Simulation summary

r2SCAN+rVV10 gives C₁₂H₁₂Br₄N₂O₄ [C2/c, #15] a V_zz(N) of -10.4 ×10²¹ V/m², an electric field gradient asymmetry η at the nitrogen nucleus of 0.05, a magnitude of C_Q(N) of 5.13 MHz and a highest ν_NQR(N) of 3.91 MHz.